Simulation summary

Q: What does r2SCAN + SOC give for holes in Hf2O(PO4)2 (Cmce)?
A: The Seebeck coefficient at 600 K (doping 1e+18 per cm³) is 756 μV/K, the Seebeck coefficient at 600 K (doping 1e+19 per cm³) is 558 μV/K, the Seebeck coefficient at 600 K (doping 1e+20 per cm³) is 360 μV/K and the Seebeck coefficient at 600 K (doping 1e+21 per cm³) is 170 μV/K.

Q: What does r2SCAN + SOC give for electron transport in hexagonal CuRhO2 (No. 194) (remark: The undoped crystal's own electrons and holes change the coefficient by 10 μV/K or more up to 10¹⁸ per cm³ at 900 K, and the second set's often at heavier doping and lower temperature too. Those values hang on the gap, and on giving electrons and holes the same relaxation time. r2SCAN usually makes a gap too narrow. HSE06 gives these bands a gap of 2.25 eV)?
A: The Seebeck coefficient at 600 K (doping 1e+18 per cm³) is -678 μV/K, the Seebeck coefficient at 600 K (doping 1e+19 per cm³) is -480 μV/K, the Seebeck coefficient at 600 K (doping 1e+20 per cm³) is -285 μV/K and the Seebeck coefficient at 600 K (doping 1e+21 per cm³) is -120 μV/K.

Q: What does r2SCAN + SOC give for electron transport in paracostibite CoSbS (remark: The undoped crystal's own electrons and holes change the coefficient by 10 μV/K or more up to 10¹⁸ per cm³ at 600 K and up to 10²⁰ at 900 K, and the second set's often at heavier doping and lower temperature too. Those values hang on the gap, and on giving electrons and holes the same relaxation time. r2SCAN usually makes a gap too narrow. HSE06 gives these bands a gap of 1.32 eV)?
A: The Seebeck coefficient at 600 K (doping 1e+18 per cm³) is -340 μV/K, the Seebeck coefficient at 600 K (doping 1e+19 per cm³) is -512 μV/K, the Seebeck coefficient at 600 K (doping 1e+20 per cm³) is -327 μV/K and the Seebeck coefficient at 600 K (doping 1e+21 per cm³) is -160 μV/K.

Q: What does HSE06 + SOC give for electron transport in triclinic C12H24MgO2 (No. 2)?
A: The Seebeck coefficient at 600 K (doping 1e+18 per cm³) is -726 μV/K, the Seebeck coefficient at 600 K (doping 1e+19 per cm³) is -528 μV/K, the Seebeck coefficient at 600 K (doping 1e+20 per cm³) is -330 μV/K and the Seebeck coefficient at 600 K (doping 1e+21 per cm³) is -133 μV/K.